Relaxed structures from a DFT study of the reaction AlMe3 → AlMe2* + Me* (dissociative adsorption) on bare RuO2(110)

They can include metastable forms and reference structures, such as a clean host or a free molecule. Learned potentials proposed many of the starting structures, and made any amorphous part.

A slab (AlC3H9O72Ru36, net moment 9.2 μB), relaxed in r2SCAN+rVV10 with the first 36 atoms held:
121
Lattice="11.253 0 0 -4.1649 10.4539 0 0 0 27.5" pbc="T T F"
O 0 0 6
O 8.683 1.742 6
O 6.114 3.484 6
O 3.544 5.227 6
O 0.975 6.969 6
O -1.594 8.711 6
O 2.367 0.725 7.229
Ru 4.341 0.871 7.229
Ru 9.967 0.871 7.229
O 6.316 1.017 7.229
O -0.202 2.467 7.229
Ru 1.772 2.613 7.229
Ru 7.398 2.613 7.229
O 3.746 2.759 7.229
O 8.481 4.21 7.229
Ru -0.797 4.356 7.229
Ru 4.829 4.356 7.229
O 1.177 4.501 7.229
O 5.911 5.952 7.229
Ru 2.26 6.098 7.229
Ru 7.886 6.098 7.229
O -1.392 6.244 7.229
O 3.342 7.694 7.229
Ru -0.31 7.84 7.229
Ru 5.316 7.84 7.229
O 7.29 7.986 7.229
O 0.773 9.436 7.229
Ru -2.879 9.582 7.229
Ru 2.747 9.582 7.229
O 4.721 9.728 7.229
O 0 0 8.457
O 8.683 1.742 8.457
O 6.114 3.484 8.457
O 3.544 5.227 8.457
O 0.975 6.969 8.457
O -1.594 8.711 8.457
O 4.35 0.881 9.099
O 1.778 2.62 9.099
O -0.805 4.367 9.106
O 7.882 6.105 9.111
O 5.327 7.843 9.108
O 2.761 9.588 9.103
Ru 5.636 0.003 10.315
Ru 3.065 1.751 10.326
Ru 0.488 3.491 10.315
Ru 9.147 5.243 10.346
Ru 4.063 8.697 10.345
Ru 0.012 0.005 10.414
O 1.985 0.154 10.367
O 6.716 1.601 10.386
Ru 8.691 1.746 10.413
O -0.588 1.892 10.374
O 4.142 3.348 10.391
Ru 6.119 3.493 10.418
O 8.089 3.635 10.382
O 1.569 5.088 10.377
Ru 3.546 5.238 10.409
O 5.52 5.381 10.377
O -1.003 6.83 10.386
Ru 0.976 6.976 10.407
Ru 6.595 6.981 10.363
O 2.953 7.121 10.368
O 7.689 8.569 10.384
Ru -1.59 8.719 10.411
O 0.384 8.865 10.363
O 5.127 10.308 10.39
O -0.8 4.359 11.54
O 4.349 0.871 11.558
O 1.776 2.617 11.56
O 7.859 6.108 11.63
O 5.31 7.819 11.603
O 2.756 9.581 11.55
O 0.04 0.01 12.339
O 8.711 1.754 12.344
O 6.13 3.518 12.339
O 3.545 5.274 12.339
O 0.995 7.008 12.33
O -1.578 8.731 12.337
Ru 4.367 0.87 13.412
Ru 1.784 2.622 13.415
Ru -0.765 4.362 13.385
Ru 2.769 9.607 13.395
O 3.747 2.737 13.53
O -1.358 6.233 13.526
O 4.732 9.749 13.55
O 2.408 0.758 13.624
O 6.329 1.035 13.599
O -0.165 2.499 13.615
Ru 7.444 2.63 13.611
O 8.541 4.223 13.565
Ru 4.768 4.324 13.565
O 1.181 4.5 13.588
Ru 7.94 6.119 13.568
O 0.814 9.471 13.628
Ru 10.003 0.88 13.653
Ru 2.249 6.138 13.678
O 3.349 7.753 13.676
Ru -0.29 7.858 13.65
Ru 5.332 7.895 13.674
O 7.293 7.995 13.665
Ru -2.859 9.59 13.664
O 5.907 5.967 13.988
O 8.73 1.753 14.744
O 0.04 0.021 14.779
O 3.461 5.203 14.753
O 0.95 6.971 14.802
O -1.562 8.714 14.788
O 6.193 3.572 14.87
Al 6.344 5.176 15.642
H -2.276 6.742 15.58
C 5.232 8.141 15.739
C 8.224 5.999 15.854
H 4.84 9.137 15.947
H 4.553 7.386 16.141
H 8.766 5.115 16.212
H 6.224 8.065 16.186
H 7.758 6.498 16.715
H 4.377 5.011 17.242
C 5.45 5.175 17.361
H 5.589 6.086 17.945
H 5.841 4.34 17.952

A slab (AlC3H9O72Ru36, net moment 9.2 μB), relaxed in r2SCAN+rVV10 with the first 36 atoms held:
121
Lattice="11.253 0 0 -4.1649 10.4539 0 0 0 27.5" pbc="T T F"
O 0 0 6
O 8.683 1.742 6
O 6.114 3.484 6
O 3.544 5.227 6
O 0.975 6.969 6
O -1.594 8.711 6
O 2.367 0.725 7.229
Ru 4.341 0.871 7.229
Ru 9.967 0.871 7.229
O 6.316 1.017 7.229
O -0.202 2.467 7.229
Ru 1.772 2.613 7.229
Ru 7.398 2.613 7.229
O 3.746 2.759 7.229
O 8.481 4.21 7.229
Ru -0.797 4.356 7.229
Ru 4.829 4.356 7.229
O 1.177 4.501 7.229
O 5.911 5.952 7.229
Ru 2.26 6.098 7.229
Ru 7.886 6.098 7.229
O -1.392 6.244 7.229
O 3.342 7.694 7.229
Ru -0.31 7.84 7.229
Ru 5.316 7.84 7.229
O 7.29 7.986 7.229
O 0.773 9.436 7.229
Ru -2.879 9.582 7.229
Ru 2.747 9.582 7.229
O 4.721 9.728 7.229
O 0 0 8.457
O 8.683 1.742 8.457
O 6.114 3.484 8.457
O 3.544 5.227 8.457
O 0.975 6.969 8.457
O -1.594 8.711 8.457
O 4.355 0.868 9.106
O 1.776 2.621 9.099
O -0.792 4.366 9.099
O 7.886 6.113 9.103
O 5.315 7.851 9.108
O 2.754 9.581 9.111
Ru 3.063 1.745 10.315
Ru 0.492 3.495 10.326
Ru -2.083 5.237 10.315
Ru 6.576 6.993 10.345
Ru 1.486 10.437 10.346
Ru 0 0.012 10.414
O 1.975 0.154 10.374
O 6.716 1.596 10.386
Ru 8.688 1.749 10.411
O -0.592 1.901 10.367
O 4.146 3.34 10.378
Ru 6.12 3.488 10.407
O 8.094 3.637 10.364
O 1.577 5.087 10.391
Ru 3.554 5.232 10.409
O 5.523 5.379 10.369
O -0.998 6.831 10.386
Ru 0.98 6.976 10.418
O 2.956 7.119 10.377
O 7.678 8.578 10.39
Ru -1.595 8.72 10.413
Ru 4.045 8.71 10.363
O 0.384 8.859 10.382
O 5.115 10.313 10.384
O 4.346 0.87 11.54
O 1.774 2.618 11.56
O -0.801 4.362 11.558
O 7.88 6.106 11.551
O 5.299 7.826 11.603
O 2.766 9.561 11.63
O -0.005 0.04 12.339
O 8.695 1.765 12.337
O 6.142 3.517 12.33
O 3.588 5.244 12.339
O 0.999 6.996 12.339
O -1.595 8.74 12.344
Ru 4.336 0.903 13.385
Ru 1.776 2.627 13.415
Ru -0.808 4.378 13.412
Ru 7.9 6.127 13.396
O 6.293 1.045 13.526
O 1.155 4.493 13.531
O 2.383 0.771 13.615
O -0.187 2.516 13.624
O 3.743 2.761 13.588
O 8.497 4.261 13.628
Ru 2.253 6.029 13.565
O -1.381 6.261 13.599
Ru -0.311 7.888 13.611
O 7.305 8.004 13.551
O 0.762 9.496 13.563
Ru 2.746 9.64 13.566
Ru 9.967 0.893 13.664
Ru 7.406 2.638 13.651
Ru 4.87 4.36 13.678
O 5.963 5.98 13.677
Ru 5.36 7.874 13.674
Ru -2.885 9.618 13.653
O 4.728 9.733 13.664
O 3.357 7.695 13.988
O -1.602 8.758 14.743
O 0.005 0.045 14.779
O 8.673 1.773 14.788
O 6.124 3.461 14.802
O 3.552 5.14 14.752
O 1.027 7.074 14.87
H 7.133 0.368 15.58
Al 2.46 7.81 15.643
C 5.622 7.879 15.74
C 2.522 9.862 15.854
H 6.692 7.911 15.95
H 5.193 6.959 16.141
H 5.161 8.761 16.186
H 1.498 10.067 16.188
H 3.132 9.608 16.733
H 3.073 5.921 17.228
C 2.797 6.969 17.357
H 1.87 6.99 17.94
H 3.573 7.452 17.953

A slab (AlC3H9O72Ru36, net moment 9.2 μB), relaxed in r2SCAN+rVV10 with the first 36 atoms held:
121
Lattice="11.253 0 0 -4.1649 10.4539 0 0 0 27.5" pbc="T T F"
O 0 0 6
O 8.683 1.742 6
O 6.114 3.484 6
O 3.544 5.227 6
O 0.975 6.969 6
O -1.594 8.711 6
O 2.367 0.725 7.229
Ru 4.341 0.871 7.229
Ru 9.968 0.871 7.229
O 6.316 1.017 7.229
O -0.202 2.468 7.229
Ru 1.772 2.613 7.229
Ru 7.398 2.613 7.229
O 3.746 2.759 7.229
O 8.481 4.21 7.229
Ru -0.797 4.356 7.229
Ru 4.829 4.356 7.229
O 1.177 4.501 7.229
O 5.911 5.952 7.229
Ru 2.26 6.098 7.229
Ru 7.886 6.098 7.229
O -1.392 6.244 7.229
O 3.342 7.694 7.229
Ru -0.31 7.84 7.229
Ru 5.316 7.84 7.229
O 7.29 7.986 7.229
O 0.773 9.436 7.229
Ru -2.879 9.582 7.229
Ru 2.747 9.582 7.229
O 4.721 9.728 7.229
O 0 0 8.457
O 8.683 1.742 8.457
O 6.114 3.484 8.457
O 3.544 5.227 8.457
O 0.975 6.969 8.457
O -1.594 8.711 8.457
O 4.344 0.879 9.099
O 1.777 2.625 9.098
O -0.796 4.369 9.103
O 7.884 6.105 9.111
O 5.323 7.836 9.108
O 2.756 9.58 9.105
Ru 5.627 0.004 10.308
Ru 3.039 1.767 10.336
Ru 0.512 3.48 10.336
Ru -2.081 5.231 10.326
Ru 4.051 8.698 10.344
Ru 0.005 0.006 10.414
O 1.976 0.157 10.365
O 6.717 1.597 10.373
Ru 8.692 1.744 10.406
O -0.586 1.893 10.363
O 4.144 3.346 10.388
Ru 6.122 3.489 10.403
O 8.095 3.633 10.368
O 1.574 5.087 10.388
Ru 3.549 5.235 10.422
O 5.524 5.377 10.383
O -1.002 6.831 10.393
Ru 0.976 6.975 10.419
Ru 6.592 6.98 10.355
O 2.953 7.119 10.384
O 7.683 8.571 10.388
Ru -1.596 8.721 10.414
O 0.379 8.863 10.375
O 5.12 10.306 10.383
O 4.334 0.881 11.549
O 2.745 9.581 11.538
O 1.768 2.616 11.574
O -0.786 4.352 11.561
O 7.872 6.09 11.587
O 5.323 7.827 11.62
O 0.016 0.026 12.339
O 8.719 1.774 12.327
O 6.152 3.489 12.33
O 3.567 5.254 12.345
O -1.6 8.745 12.342
O 0.973 6.991 12.357
Ru 4.337 0.881 13.397
Ru -0.768 4.371 13.409
Ru 7.924 6.124 13.441
Ru 2.735 9.614 13.383
O 4.695 9.755 13.52
Ru 9.975 0.896 13.648
O 6.307 1.017 13.577
O 3.731 2.747 13.562
O 8.53 4.243 13.648
Ru 4.822 4.275 13.555
O 1.198 4.527 13.631
Ru 2.257 6.144 13.619
O -1.393 6.246 13.583
O 3.332 7.755 13.587
Ru 5.313 7.903 13.57
O 7.291 7.981 13.625
O 0.779 9.479 13.613
O 2.384 0.756 13.661
O -0.185 2.508 13.681
Ru 1.77 2.633 13.657
Ru 7.436 2.611 13.676
Ru -0.322 7.874 13.675
Ru -2.877 9.598 13.668
O 5.95 5.949 13.9
O 6.134 3.404 14.748
O 8.682 1.718 14.805
O 0.953 7.023 14.759
O -1.611 8.722 14.802
O 7.065 10.45 14.779
O 3.64 5.346 14.889
Al 5.115 6.048 15.578
H 5.104 9.156 15.623
C 1.821 2.654 15.729
C 5.183 8.094 15.84
H 1.267 1.777 16.069
H 2.859 2.61 16.063
H 1.357 3.572 16.093
H 4.285 7.899 16.455
H 6.074 8.009 16.471
H 7.02 5.376 17.12
C 5.928 5.301 17.164
H 5.689 4.242 17.27
H 5.61 5.821 18.072

A slab (AlC3H9O72Ru36, net moment 8.8 μB), relaxed in r2SCAN+rVV10 with the first 36 atoms held:
121
Lattice="11.253 0 0 -4.1649 10.4539 0 0 0 27.5" pbc="T T F"
O 0 0 6
O 8.683 1.742 6
O 6.114 3.484 6
O 3.544 5.227 6
O 0.975 6.969 6
O -1.594 8.711 6
O 2.367 0.725 7.229
Ru 4.341 0.871 7.229
Ru 9.968 0.871 7.229
O 6.316 1.017 7.229
O -0.202 2.468 7.229
Ru 1.772 2.613 7.229
Ru 7.398 2.613 7.229
O 3.747 2.759 7.229
O 8.481 4.21 7.229
Ru -0.797 4.356 7.229
Ru 4.829 4.356 7.229
O 1.177 4.501 7.229
O 5.911 5.952 7.229
Ru 2.26 6.098 7.229
Ru 7.886 6.098 7.229
O -1.392 6.244 7.229
O 3.342 7.694 7.229
Ru -0.31 7.84 7.229
Ru 5.316 7.84 7.229
O 7.291 7.986 7.229
O 0.773 9.436 7.229
Ru -2.879 9.582 7.229
Ru 2.747 9.582 7.229
O 4.721 9.728 7.229
O 0 0 8.457
O 8.683 1.742 8.457
O 6.114 3.484 8.457
O 3.544 5.227 8.457
O 0.975 6.969 8.457
O -1.594 8.711 8.457
O 4.348 0.874 9.102
O 1.775 2.614 9.1
O -0.804 4.361 9.106
O 7.881 6.105 9.109
O 5.324 7.842 9.112
O 2.758 9.589 9.104
Ru 5.634 0.001 10.327
Ru 3.061 1.746 10.328
Ru 0.487 3.485 10.316
Ru 9.152 5.24 10.345
Ru 4.038 8.713 10.335
Ru 0.005 0.003 10.426
O 1.981 0.149 10.378
O 6.712 1.599 10.384
Ru 8.684 1.748 10.416
O -0.594 1.89 10.384
O 4.14 3.344 10.384
Ru 6.117 3.489 10.414
O 8.086 3.636 10.381
O 1.571 5.083 10.37
Ru 3.546 5.234 10.402
O 5.521 5.377 10.379
O -1 6.827 10.384
Ru 0.978 6.971 10.406
Ru 6.616 6.965 10.355
O 2.953 7.12 10.367
O 7.691 8.567 10.395
Ru -1.588 8.716 10.412
O 0.386 8.86 10.369
O 5.12 10.311 10.398
O -0.801 4.355 11.54
O 4.346 0.87 11.562
O 1.775 2.615 11.561
O 7.874 6.101 11.622
O 5.318 7.825 11.584
O 2.752 9.588 11.575
O 0.021 0.015 12.347
O 6.127 3.51 12.334
O 3.54 5.261 12.331
O 1.008 6.994 12.324
O -1.556 8.713 12.346
O 8.668 1.767 12.368
Ru 4.359 0.865 13.416
Ru 1.776 2.615 13.418
Ru -0.768 4.359 13.386
Ru 5.332 7.89 13.44
Ru 2.76 9.616 13.432
O 3.739 2.726 13.55
O -1.346 6.229 13.53
O 2.394 0.737 13.599
Ru 9.967 0.904 13.606
O 6.308 1.044 13.645
O -0.185 2.486 13.596
O 8.539 4.235 13.597
Ru 4.759 4.316 13.558
O 1.177 4.493 13.595
Ru 7.95 6.128 13.568
O 7.297 8.01 13.608
O 0.81 9.467 13.64
Ru -2.832 9.574 13.595
O 4.738 9.742 13.572
Ru 7.413 2.656 13.656
Ru 2.259 6.125 13.679
Ru -0.265 7.84 13.659
O 3.367 7.753 13.658
O 5.897 5.987 13.889
O 8.675 1.773 14.744
O 3.467 5.197 14.763
O 0.987 6.967 14.818
O -1.537 8.674 14.76
O 0.036 0.033 14.898
O 6.18 3.619 14.932
Al 6.289 5.275 15.571
H -2.107 6.466 15.596
C 8.166 6.072 15.857
H 6.131 8.99 15.942
C 6.728 9.9 16.115
H 8.389 5.161 16.438
H 7.749 6.829 16.53
H 10.282 0.155 16.678
H -3.636 9.624 16.689
H 4.371 5.178 17.239
C 5.293 5.754 17.162
H 5.004 6.81 17.15
H 5.879 5.596 18.072

A slab (AlC3H9O72Ru36, net moment 8.6 μB), relaxed in r2SCAN+rVV10 with the first 36 atoms held:
121
Lattice="11.253 0 0 -4.1649 10.4539 0 0 0 27.5" pbc="T T F"
O 0 0 6
O 8.683 1.742 6
O 6.114 3.484 6
O 3.544 5.227 6
O 0.975 6.969 6
O -1.594 8.711 6
O 2.367 0.725 7.229
Ru 4.341 0.871 7.229
Ru 9.968 0.871 7.229
O 6.316 1.017 7.229
O -0.202 2.468 7.229
Ru 1.772 2.613 7.229
Ru 7.398 2.613 7.229
O 3.747 2.759 7.229
O 8.481 4.21 7.229
Ru -0.797 4.356 7.229
Ru 4.829 4.356 7.229
O 1.177 4.501 7.229
O 5.911 5.952 7.229
Ru 2.26 6.098 7.229
Ru 7.886 6.098 7.229
O -1.392 6.244 7.229
O 3.342 7.694 7.229
Ru -0.31 7.84 7.229
Ru 5.316 7.84 7.229
O 7.291 7.986 7.229
O 0.773 9.436 7.229
Ru -2.879 9.582 7.229
Ru 2.747 9.582 7.229
O 4.721 9.728 7.229
O 0 0 8.457
O 8.683 1.742 8.457
O 6.114 3.484 8.457
O 3.544 5.227 8.457
O 0.975 6.969 8.457
O -1.594 8.711 8.457
O 4.349 0.874 9.102
O 1.777 2.615 9.099
O -0.801 4.365 9.105
O 7.882 6.107 9.108
O 5.324 7.843 9.112
O 2.757 9.586 9.104
Ru 5.633 0.001 10.327
Ru 3.062 1.747 10.327
Ru 0.489 3.487 10.314
Ru 9.153 5.243 10.343
Ru 4.038 8.713 10.335
Ru 0.004 0.006 10.414
O 1.979 0.152 10.38
O 6.713 1.599 10.386
Ru 8.685 1.749 10.415
O -0.593 1.892 10.374
O 4.144 3.344 10.387
Ru 6.12 3.489 10.419
O 8.088 3.638 10.378
O 1.573 5.083 10.372
Ru 3.55 5.233 10.405
O 5.525 5.377 10.38
O -1 6.829 10.391
Ru 0.979 6.972 10.408
Ru 6.617 6.967 10.354
O 2.954 7.12 10.37
O 7.688 8.57 10.396
Ru -1.59 8.719 10.428
O 0.384 8.862 10.379
O 5.118 10.312 10.392
O -0.798 4.356 11.537
O 4.346 0.871 11.56
O 1.775 2.614 11.563
O 7.875 6.104 11.616
O 5.318 7.825 11.589
O 2.75 9.585 11.576
O -0.002 0.034 12.349
O 6.134 3.507 12.346
O 3.551 5.26 12.326
O 1.029 6.989 12.33
O 8.691 1.764 12.351
O -1.583 8.732 12.35
Ru 4.363 0.869 13.414
Ru 1.776 2.617 13.419
Ru -0.759 4.363 13.382
Ru 5.334 7.892 13.444
Ru 2.758 9.607 13.432
O 3.741 2.728 13.549
O -1.335 6.243 13.496
O 2.394 0.74 13.605
O 6.32 1.038 13.634
O -0.178 2.501 13.63
Ru 7.443 2.638 13.629
O 8.55 4.231 13.585
Ru 4.762 4.317 13.555
O 1.186 4.495 13.598
Ru 7.956 6.127 13.561
Ru -0.252 7.83 13.575
O 7.295 8.009 13.606
O 0.793 9.454 13.616
Ru -2.903 9.619 13.596
O 4.722 9.733 13.602
Ru 9.974 0.896 13.7
Ru 2.271 6.118 13.706
O 3.371 7.746 13.668
O 5.905 5.988 13.883
O -0.015 0.051 14.797
O 8.713 1.759 14.806
O 3.475 5.193 14.788
O 1.015 6.944 14.815
O 6.198 3.618 14.902
O -1.587 8.701 14.861
Al 6.31 5.263 15.557
H -2.021 6.306 15.595
C 8.204 6.051 15.84
H -0.601 10.119 16.014
C -1.222 9.218 16.122
H 8.317 5.143 16.46
H 7.838 6.865 16.474
H -0.647 8.466 16.668
H -2.125 9.485 16.677
H 5.042 6.835 17.101
C 5.345 5.783 17.152
H 4.431 5.199 17.27
H 5.95 5.67 18.056
